crystal; space group; case; method; remark; result
amorphous SiO2 with 4.1 OH per nm²; -; full inhibitor layer of 3-hexyne (bound by hexyne + H* → C6H11*), 1.45 nm² cell, 3.4 molecules per nm²; HSE06-D3(BJ)//r2SCAN+rVV10; "r2SCAN+rVV10 missed its lab check on layers' densities and losses; one patch of a glass that a learned potential made; the layer with a gap isn't in its best packing; the slab has a lower form; this layer may not form"; reaction energy for refilling the vacancy left by the most weakly bound molecule -1.56 eV
N on O's site in amorphous InGaZnO4 of low density (4.75 g/cm³); -; at an O site originally bonded to Ga at 1.84 Å, In at 2.04 Å, In at 2.11 Å, Fermi level at the conduction band minimum, against ½N2 and ½O2; DD-PBE0; "a learned potential made the glass; not checked against measurements, and a related check on crystals missed; a single hole may be bound too weakly; one site in one model"; energy required to form the defect in charge state 0 4.76 eV
lone rhodium adatom at a B step on Rh(111) whose edge has silicon in every second site; -; -; transition-state theory on RPBE with PBEsol's prefactor; "the same calculation in r2SCAN+rVV10 missed its lab check on barriers; the added element's arrangement is assumed; the prefactor is assumed, and may be tenfold off"; "per-path rate constant for interlayer exchange down the step at 25 °C 3.3e+06 s⁻¹; per-path rate constant for interlayer exchange down the step at 100 °C 4.9e+07 s⁻¹; per-path rate constant for interlayer exchange down the step at 250 °C 1.1e+09 s⁻¹; per-path rate constant for interlayer exchange down the step at 400 °C 5.8e+09 s⁻¹"
amorphous In-Ga-Zn oxide (In:Ga:Zn = 2:1:1); -; "O atom (bonded to 2 In and 2 Zn; 3.97 Å from the defect) at an O vacancy (charge 0; the missing O was bonded to 1 Ga and 2 Zn; nearest metals Ga at 1.6 Å, Zn at 1.6 Å, Zn at 2.8 Å, Zn at 3.0 Å and Zn at 3.3 Å)"; LAK on r2SCAN geometries; "such values missed their lab check; a learned potential made the glass"; C_Q (e²qQ/h) of ¹⁷O 1.67 MHz
clean TiN(100) surface; -; "MoO2Cl2 adsorbed on a full inhibitor layer of CF3COOH (bound by CF3COOH → C2O2F3* + ½ H2; 5.6 per nm²), less one molecule per cell,, 1.78 nm² surface unit cell"; transition-state theory on r2SCAN+rVV10; "not checked against measurements; with estimated vibrations"; "Arrhenius activation energy Ea,des for desorption of the intact molecule, T = 400 °C 2.03 eV; log10(ν_des / s⁻¹) for desorption of the intact molecule at 400 °C 19.1; log10 of the rate coefficient for molecular desorption in s⁻¹ at 250 °C -0.4; log10 of the rate coefficient for molecular desorption in s⁻¹ at 400 °C 3.9; log10 of the rate coefficient for molecular desorption in s⁻¹ at 550 °C 6.7"
fluorinated monoclinic HfO2(-111), with 18.3 F per nm²; -; "surface O atom (bonded to 3 Hf; 1.8 Å below the surface's top heavy atom; one of 3 alike)"; PBEsol ΔSCF on r2SCAN+rVV10 geometries; "its lab check passed, but had no case like this; the surface is metastable, as it has a lower form"; "O 1s core ionization energy (vacuum-level reference, calibrated using one measured peak) 538.36 eV; O 1s relative binding energy (substrate line set to zero) 0.53 eV"
amorphous Ga2O3; -; "O atom (bonded to 3 Ga; 3.29 Å from the defect) at interstitial H (charge -1; as H on metal; nearest metals Ga at 1.5 Å, Ga at 3.0 Å, Ga at 3.1 Å, Ga at 3.1 Å and Ga at 3.2 Å)"; HSE06 on r2SCAN geometries; "such values missed their lab check; a learned potential made the glass; usually not the lowest form at this charge"; C_Q (e²qQ/h) of ¹⁷O 5.99 MHz
AlN(0001) with H₂O on one quarter of the topmost Al atoms and OH on all the others; -; "band of the scissor of OH2 bonded to Al (the lower in wavenumber of 2 such; 2 modes per cell), 1.0 nm² supercell"; DFT (PBEsol); "not checked against measurements; the slab has an unscreened polarization field"; infrared band strength per cell for out-of-plane polarisation 21 km/mol
an N dangling bond (backed by three Ga) near the interface of Si3N4 on the polar faces of GaN; -; 1.1 Å into the GaN from interface 2, the N face, (000-1), of GaN against Si3N4; TASK; "one site in one model; the same calculation in HSE06 failed its lab check on Si and SiC"; thermodynamic charge-state transition energy (0/-1) from the valence band top of GaN 0.84 eV
pristine Mo(110); -; "surface Mo atom (bonded to 10 Mo, and to Cl of the adsorbate; level with the adsorbate-free surface's top heavy atom; one of 7 alike) beside the adsorbed product of the step WCl5 → WCl4* + Cl*, θ = 0.89 nm⁻²"; r2SCAN on r2SCAN+rVV10 geometries; the product may have lower forms; "Mo Bader charge (ground state) 0.04 e; Mo Bader charge (core-hole state, incl. hole charge) -0.38 e; initial-state Mo 3d5/2 CLS range over like atoms (max − min) 0.30 eV"
Si(111), with one F on each top Si atom; -; "etch step (*Si)2SiF2 + H2O(g) → (*Si)SiF2(OH) + *SiH (H2O breaking the Si-Si back bond; once the site has reacted with 1 F2), 1.15 nm² cell"; r2SCAN+rVV10; "not checked against measurements; an adsorbed atom starts beneath the surface"; "E_ads of the reactant (negative if bound) -0.39 eV; E(product) − E(separated reactants) at the best site found -1.04 eV"
NiSi; Pmmn; cell chosen so that a < b; RPBE; not checked against measurements; "(ħω_p,a)² 24.4 eV²; b-axis Drude plasma energy squared 22.7 eV²; (ħω_p,c)² 28.7 eV²"
gaseous TiF4; -; name: titanium tetrafluoride; binary-encounter-Bethe (BEB) theory on Hartree-Fock orbitals with an ωB97M-V threshold; "not checked against measurements; Hartree-Fock's electronic state may differ from DFT's"; "Maxwellian electron-impact ionization rate coefficient at Te = 2 eV 8.7e-18 m³/s; Maxwellian electron-impact ionization rate coefficient at Te = 3 eV 1.8e-16 m³/s; Maxwellian electron-impact ionization rate coefficient at Te = 5 eV 2.5e-15 m³/s; Maxwellian electron-impact ionization rate coefficient at Te = 10 eV 2.3e-14 m³/s"
adsorbed NH₃ on the (101̄1) surface of ruthenium; -; 0.93 nm² surface supercell; optB88-vdW//rev-vdW-DF2; -; "E_ads per adsorbate at 1.1 nm⁻² (average, negative = bound) -1.22 eV; E_ads per adsorbate at 2.2 nm⁻² (average, negative = bound) -1.13 eV; E_ads per adsorbate at 3.2 nm⁻² (average, negative = bound) -1.05 eV; E_ads per adsorbate at 4.3 nm⁻² (average, negative = bound) -0.95 eV; E_ads per adsorbate at 5.4 nm⁻² (average, negative = bound) -0.84 eV; E_ads per adsorbate at 6.5 nm⁻² (average, negative = bound) -0.76 eV"
bare W(110) surface; -; "reaction Mo(MeCp)(CO)2(NO) → O* + C8H7MoNO2* (Mo(MeCp)(CO)2(NO) = dicarbonyl(methylcyclopentadienyl)(nitrosyl)molybdenum) at a full inhibitor layer of bis(dimethylamino)dimethylsilane (bound by SiMe2(NMe2)2 → SiC4H12N* + C2H6N*; 1.3 per nm²), 1.48 nm² surface unit cell"; rev-vdW-DF2//r2SCAN+rVV10; "not checked against measurements; an unconfirmed saddle; the inhibitors move aside, over an unknown barrier"; ETS relative to the separated reactants -0.32 eV
aqueous reaction H2O2 + H14Si9 (SMILES [SiH2]1[SiH]2[SiH2][SiH]3[SiH2][SiH]1[SiH2][SiH]3[SiH2]2) → H2O + H14OSi9 (SMILES O1[SiH]2[SiH2][SiH]3[SiH2][SiH]1[SiH2][SiH]([SiH2]2)[SiH2]3); -; solutes in molecular (undissociated) form, 1 M in pure water, implicit solvation only; ωB97M-V/SMD//B3LYP-D4; checked against only a few measurements; "Gibbs free energy of reaction at 25 °C -470.1 kJ/mol; ΔE_elec of reaction -486.1 kJ/mol"
polar orthorhombic (Pca21) Hf0.5Zr0.5O2 with La on 12.5% of the cation sites, Ti on 6.25% of the cation sites and compensating vacancies on 3.12% of the O sites; -; stress-free, one quasi-random Hf13Zr13La4Ti2O62 cell; r2SCAN+rVV10; not checked against measurements; calculated E_gap (counting any defect levels) 3.15 eV
transition state in the aqueous cleavage of the Ta-O bond of TaO(OH)2-OTaO(OH)2 (a cluster model of Ta2O5) by OH⁻; -; "3 further explicit waters, etchant at 1 mol/L, hydrolysis; at this point: Ta-O breaks"; B3LYP-D4/C-PCM; -; "d(Ta–O) for the bond to the leaving group 3.217 angstrom; absolute value of the imaginary frequency 85 cm-1"
C; Fd-3m; Cu on C's site, charge -1, 2 unpaired electrons, no free-carrier scattering, 1e20 defects/cm³, 300 K, relaxation-time approximation; r2SCAN + T-matrix and Boltzmann transport; "this method missed its lab check on dopants that give free carriers; leaves out scattering by the defect's spin or reorientation; rough, as its spin state depends on the k-points"; "upper cutoff frequency for 50% of the cumulative phonon thermal conductivity 10 THz; phonon mean free path at 50% cumulative thermal conductivity 120 nm"
electron-impact ion-pair formation from gas-phase HfF₄(C₂H₄) producing HfF₄⁻ and C₂H₄⁺; -; -; r2SCAN-D4//ωB97X-D3(BJ); not checked against measurements; thermodynamic threshold (T = 0 K) 10.10 eV
amorphous indium gallium zinc oxide with an atomic ratio of In:Ga:Zn = 5:1:6; -; "O atom (neighbours Ga at 1.91 Å (which has 4 O), Zn at 2.01 Å (4 O), In at 2.26 Å (5 O), In at 2.28 Å (5 O); 2.14 Å from the defect) at an O vacancy (charge +2; the missing O was bonded to 1 In, 1 Ga and 2 Zn; nearest metals Zn at 2.0 Å, Ga at 2.1 Å, In at 2.3 Å, Zn at 2.8 Å and Zn at 3.0 Å)"; LAK with a full core hole on r2SCAN geometries; "such values missed their lab check; a learned potential made the glass"; "oxygen K-edge absorption threshold shift ΔE relative to the same atom in the absence of the defect -0.22 eV; O K-edge XAS centroid shift vs. the same atom in the defect-free structure -0.03 eV"
Re(0001) with a terrace Cl density of 3.8 per nm²; -; etch step *ReCl + *Cl → ReCl2(g) (the Re is an adatom, and takes Cl from the terrace), surface unit cell of 1.05 nm²; r2SCAN+rVV10; "not checked against measurements; a higher saddle may lie on the way; the open-shell product is less sure"; highest overall barrier between any state and a later state, with the desorption step counted 5.89 eV
otherwise clean GaN(11-20); -; "reaction OH* → O* + H* (decomposition of an adsorbed fragment; the group's H moves to a surface N atom that is three or more bonds from its site, and its O atom bonds to a surface Ga atom that is two bonds from its site) at two bonded surface atoms (Ga-OH and N-H), 1.14 nm² surface cell"; transition-state theory on r2SCAN+rVV10; this method missed its lab check on barriers; "log10 of the rate constant of crossing the barrier in s⁻¹ (from the start of the path, 700 °C) 5.8; log10 of the rate constant of crossing the barrier in s⁻¹ (from the start of the path, 900 °C) 7.0; log10 of the rate constant of crossing the barrier in s⁻¹ (from the start of the path, 1100 °C) 7.8"
amorphous Si2N2O; -; one He atom; PBE0-D3(BJ) on r2SCAN+rVV10 geometries; "not checked against measurements; a learned potential made the glass"; binding energy at the deepest site in the host (free gas as zero, negative if bound, median across 5 cells) 0.00 eV
Y5Si3; P63/mcm; r2SCAN structure; PBEsol + Boltzmann transport with a constant relaxation time; the same calculation in r2SCAN missed its lab check on Hall coefficients for a constant mean free path; "ordinary RH (B ∥ a, B → 0, 295 K) -22.9 ×10⁻¹⁰ m³/C; ordinary Hall coefficient R0 in the low-field limit (T = 295 K, H ∥ c, negative for electrons) -35.9 ×10⁻¹⁰ m³/C; orientation-averaged normal Hall coefficient at 295 K (low field, negative for n-type conduction) -27.2 ×10⁻¹⁰ m³/C"
Cu; Fm-3m; La on Cu's site at the coherent twin boundary on (111); DFT (r2SCAN); -; "QTAIM charge of La in the site adjacent to the fault plane 1.11 e; dNN(La), site closest to fault plane 2.688 angstrom; lanthanum Bader net charge away from the fault (bulk-like site) 1.10 e; dNN(La) far from the fault 2.686 angstrom; defect relaxation volume away from the fault, in the bulk-like region 22.4 Å³"
solid Ru(C9H12)(C10H8) (C9H12 has SMILES C1=CC2CC=CC(C1)C2, C10H8 has SMILES c1ccc2ccccc2c1); -; molecular crystal, space group P-1, 2 formula units per primitive cell; r2SCAN-D4//rev-vdW-DF2; the same calculation in rev-vdW-DF2 missed its lab check on differences between like compounds; "static-lattice sublimation energy 111.5 kJ/mol; enthalpy of sublimation at 298 K 106.6 kJ/mol; D4 dispersion contribution to the static sublimation energy 77.1 kJ/mol"
Ru + Hg system (two neutral atoms in free space); -; most stable electronic state found, E = 0 for the dissociated atoms; scalar-relativistic r2SCAN; not checked against measurements; interaction potential at an internuclear distance of 2.6 Å -0.388 eV
PtSi; Pnma; Cᵢ defect; RPBE; "not checked against measurements; the crystal distorts easily, so it may depend on the cell; a host atom left its site as it relaxed; may depend on the cell's size"; "formation energy relative to the most stable C site in the extreme Pt-rich limit, where a native defect has zero formation energy 1.19 eV; formation energy relative to the most stable C site in the extreme Si-rich limit, where a native defect has zero formation energy 1.76 eV; defect formation energy relative to the lowest-energy C site, with chemical potentials halfway between their extremes 1.48 eV"
Nb + Bi system (two neutral atoms in free space); -; most stable electronic state found, E = 0 for the dissociated atoms; scalar-relativistic r2SCAN; "not checked against measurements; lacks spin-orbit coupling, which matters here"; "interaction potential at an internuclear distance of 1.1 Å 198.4 eV; interaction potential at an internuclear distance of 1.2 Å 133.6 eV; interaction potential at an internuclear distance of 1.3 Å 90.82 eV; interaction potential at an internuclear distance of 1.4 Å 61.72 eV; interaction potential at an internuclear distance of 1.5 Å 41.62 eV; interaction potential at an internuclear distance of 1.6 Å 27.35 eV"
hydroxylated m-ZrO₂(1̄11) (4.5 bridging OH/nm²) after adsorption of 4.5 HF/nm²; -; removal of one surface atom as H2O(g), surface unit cell of 1.33 nm²; r2SCAN+rVV10; "not checked against measurements; a rebuilt layer, which a real surface needn't reach; an upper bound"; ΔE_removal at the most favorable site found, with any ligands drawn from the surface 1.39 eV
ZrCl3 adsorbed on Si-terminated ZrSi2(021) (axes c < a < b); -; -; r2SCAN+rVV10//rev-vdW-DF2; the same calculation in rev-vdW-DF2 missed its lab check on binding energies; "Gibbs adsorption energy within the harmonic approximation at 200 °C and 10 Pa -2.05 eV; Gibbs adsorption energy within the harmonic approximation at 300 °C and 10 Pa -1.77 eV; Gibbs adsorption energy within the harmonic approximation at 400 °C and 10 Pa -1.49 eV"